Q: What does transition-state theory on optB88-vdW//r²SCAN+rVV10 give for the reaction [C2H2N3]* + HfCl4 → Cl* + [C2H2N3]HfCl3* at a full inhibitor layer of 1,2,4-triazole (bound by triazole + OH* → C2H2N3* + H2O; 4.2 per nm²) on amorphous HfO2 with 6.7 OH per nm² (1.19 nm² cell, gas at 10 Pa) (remark: not checked against measurements; from a constrained structure, not a true saddle; one patch of a glass that a learned potential made; with estimated vibrations)?
A: The k_B T² d ln k/dT for the reaction from the adsorbed state at 250 °C is 0.44 eV, the lg(k/s⁻¹) for the reaction starting from the adsorbed state, 250 °C is 8.9, the log10 of the reverse rate constant in s⁻¹ at 250 °C is 8.7 and the base-10 logarithm of the per-site forward rate in s⁻¹ at 250 °C, assuming no reverse reaction is 4.1.

Q: What does transition-state theory on rev-vdW-DF2//r²SCAN+rVV10 give for the reaction [C3H3N2]* + HfCl4 → Cl* + [C3H3N2]HfCl3* at a full inhibitor layer of imidazole (bound by imidazole → C3H3N2* + ½ H2; 4.4 per nm²) on bare Ru(0001) slab (1.57 nm² supercell, gas pressure 10 Pa) (remark: not checked against measurements; from a constrained structure, not a true saddle; the product can fall back, so it assumes a further step that takes 1 s; the top may be a constrained point on the way into the layer; with estimated vibrations)?
A: The log10 of the net rate per site in s⁻¹ at 150 °C, for this reaction in the absence of competing ones is -2.3, the log10 of the net rate per site in s⁻¹ at 250 °C, for this reaction in the absence of competing ones is -0.3 and the log10 of the net rate per site in s⁻¹ at 350 °C, for this reaction in the absence of competing ones is -2.1.

Q: What does transition-state theory on rev-vdW-DF2//r²SCAN+rVV10 give for MoCl5 adsorbed on a full inhibitor layer of butanethiol (bound by BuSH → C4H9S* + ½ H2; 6.1 per nm²), less one molecule per cell, on bare W(110) (1.48 nm² cell, gas at 10 Pa) (remark: not checked against measurements; it binds more strongly between the inhibitors; the adsorbed precursor is ionized, so this holds only at about one per cell; the reference layer relaxed to a lower form; with estimated vibrations)?
A: The lg θ_eq for molecular adsorption at 400 °C, with no reactions considered is -0.8.

Q: What does rev-vdW-DF2//r²SCAN+rVV10 give for the reaction [C4H9S]* + Ru(acac)2(CO)2 → [C4H9S]Ru(acac)2(CO)* + CO (Ru(acac)2(CO)2 = bis(acetylacetonato)dicarbonylruthenium) at a full inhibitor layer of butanethiol (bound by BuSH → C4H9S* + ½ H2; 5.6 per nm²) on clean TiN(100) (1.78 nm² supercell) (remark: not checked against measurements; from a constrained structure, not a true saddle; the reference layer relaxed to a lower form)?
A: The transition-state energy relative to the separated reactants is 6.73 eV and the E_a from the adsorbed state is 7.13 eV.

Q: What does transition-state theory on ωB97M-V//r²SCAN+rVV10 give for the reaction MoH2(C5H5)* + H2 → MoH3* + CpH on amorphous Al2O3 with 7.2 OH per nm², carrying the product of O-H* + MoCp2H2 → O-MoH2(C5H5)* + CpH (1.11 nm² supercell, gas pressure 10 Pa) (remark: not checked against measurements; a lower path may exist; a spin crossing wasn't calculated; one patch of a glass that a learned potential made; the product can fall back, so it assumes a further step that takes 1 s; the slab has a lower form)?
A: The log10 of the net rate per site in s⁻¹ at 150 °C, for this reaction in the absence of competing ones is -20.6, the log10 of the net rate per site in s⁻¹ at 250 °C, for this reaction in the absence of competing ones is -18.7, the log10 of the net rate per site in s⁻¹ at 350 °C, for this reaction in the absence of competing ones is -16.8 and the log10 of the net rate per site in s⁻¹ at 450 °C, for this reaction in the absence of competing ones is -13.5.

Q: What does transition-state theory on HSE06-D3(BJ)//r²SCAN+rVV10 give for the reaction O-H* + Si(NCO)4 → O-Si(NCO)3* + HNCO on methylated a-SiO2 representing SiOCH, with surface densities of 2.8 nm⁻² for Si-CH3 and 1.4 nm⁻² for OH (1.45 nm² supercell, gas pressure 10 Pa) (remark: r2SCAN+rVV10 missed its lab check on sticking probabilities; one patch of a glass that a learned potential made; the slab may have a lower form)?
A: The k_B T² d ln k/dT for the reaction from the adsorbed state at 250 °C is 1.32 eV, the lg(k/s⁻¹) for the reaction starting from the adsorbed state, 250 °C is 0.1, the log10 of the reverse rate constant in s⁻¹ at 250 °C is -4.6 and the log10 of the reaction probability at 250 °C is -11.3.

Task: estimate the transition-state theory on rev-vdW-DF2//r²SCAN+rVV10 result for the reaction N-H* + Rh(acac)3 → N-Rh(acac)2* + Hacac (Rh(acac)3 = tris(acetylacetonato)rhodium) on amorphous Si3N4 with 4.3 NH2 and 4.3 NH per nm² (2.33 nm² cell, gas at 10 Pa) (remark: this method missed its lab check on sticking probabilities; a lower path may exist; its edge-sharing tetrahedra may be unusually reactive; one patch of a glass that a learned potential made; the slab has a lower form).
Answer: k_B T² d ln k/dT for the reaction from the adsorbed state at 250 °C 1.56 eV, lg(k/s⁻¹) for the reaction starting from the adsorbed state, 250 °C -2.7, log10 of the reverse rate constant in s⁻¹ at 250 °C 7.1 and log10 of the reaction probability at 250 °C -14.1

Q: What does rev-vdW-DF2//r²SCAN+rVV10 give for the reaction Ru(tmm)(CO)3 → Ru(tmm)(CO)2* + CO (Ru(tmm)(CO)3 = tricarbonyl(trimethylenemethane)ruthenium) at a full inhibitor layer of ethanol (bound by EtOH + OH* → C2H5O* + H2O; 5.7 per nm²) on wz-CoO(0001) with 5.7 bridging OH nm⁻², as a model of the native oxide on cobalt (1.40 nm² supercell) (remark: not checked against measurements; from a constrained structure, not a true saddle; the inhibitors move aside, over an unknown barrier; this method nearly closes the oxide's gap)?
A: The transition-state energy relative to the separated reactants is 3.75 eV, the E_a from the adsorbed state is 4.05 eV and the transition-state energy difference between the inhibited and uninhibited surfaces (inhibited − uninhibited, each at its best site) is 2.84 eV.

Task: estimate the transition-state theory on rev-vdW-DF2//r²SCAN+rVV10 result for the reaction CoCp(CO)2 → Co(C5H5)(CO)* + CO* (CoCp(CO)2 = dicarbonyl(cyclopentadienyl)cobalt) at a full inhibitor layer of butanethiol (bound by BuSH → C4H9S* + ½ H2; 6.1 per nm²) on bare Cu(111) slab (1.48 nm² supercell, gas pressure 10 Pa) (remark: not checked against measurements; from a constrained structure, not a true saddle; the inhibitors move aside, over an unknown barrier; the top may be a constrained point on the way into the layer; with estimated vibrations).
Answer: lg(k/s⁻¹) for the reaction starting from the adsorbed state, 250 °C -40.6